Simulation summary

DFT (r2SCAN) run on YCr2Si2C in P4/mmm finished: share of sunlight that a flat surface absorbs = 48 %, plasmonic quality −ε1/ε2 at 532 nm = 0.00, reflectance at 532 nm = 48 %, transmittance of daylight through a film 10 nm thick = 26 %, contrast of the reflectance between polarisations at 532 nm = 2 points
r2SCAN+rVV10 run on ZrSiS in P4/nmm finished: share of sunlight that a flat surface absorbs = 54 %, plasmonic quality −ε1/ε2 at 633 nm = 0.00, reflectance at 633 nm = 44 %, transmittance of daylight through a film 10 nm thick = 29 %, contrast of the reflectance between polarisations at 633 nm = 2 points, ratio of the second-greatest to the greatest of the three principal plasma energies = 1
DFT (r2SCAN) run on NiAs-type TiSe in P63/mmc finished: share of sunlight that a flat surface absorbs = 51 %, transmittance of daylight through a film 200 nm thick = 0.0 %
DFT (r2SCAN) run on Na2CaRhSi in P4/nmm finished: share of sunlight that a flat surface absorbs = 35 %, plasmonic quality −ε1/ε2 at 633 nm = 0.83, reflectance at 633 nm = 58 %, transmittance of daylight through a film 10 nm thick = 55 %, contrast of the reflectance between polarisations at 633 nm = 19 points, ratio of the second-greatest to the greatest of the three principal plasma energies = 1
r2SCAN+rVV10 run on Ca2InN in Cmcm finished: share of sunlight that a flat surface absorbs = 52 %, plasmonic quality −ε1/ε2 at 1550 nm = 0.85, reflectance at 1550 nm = 62 %, transmittance of daylight through a film 10 nm thick = 41 %, contrast of the reflectance between polarisations at 1550 nm = 53 points, ratio of the second-greatest to the greatest of the three principal plasma energies = 0.69
DFT (r2SCAN) run on Ca2PdSiC6 in P-6m2 finished: share of sunlight that a flat surface absorbs = 44 %, plasmonic quality −ε1/ε2 at 800 nm = 1.40, reflectance at 800 nm = 64 %, transmittance of daylight through a film 10 nm thick = 62 %, contrast of the reflectance between polarisations at 800 nm = 59 points
DFT (r2SCAN) run on HfTaB3 in Cmcm finished: share of sunlight that a flat surface absorbs = 44 %, plasmonic quality −ε1/ε2 at 633 nm = 0.00, reflectance at 633 nm = 53 %, contrast of the reflectance between polarisations at 633 nm = 4 points, ratio of the second-greatest to the greatest of the three principal plasma energies = 0.86
DFT (r2SCAN) run on CaZnGe in P-6m2 finished: share of sunlight that a flat surface absorbs = 54 %, plasmonic quality −ε1/ε2 at 555 nm = 0.00, reflectance at 555 nm = 54 %, transmittance of daylight through a film 10 nm thick = 17 %, contrast of the reflectance between polarisations at 555 nm = 20 points, ratio of the second-greatest to the greatest of the three principal plasma energies = 1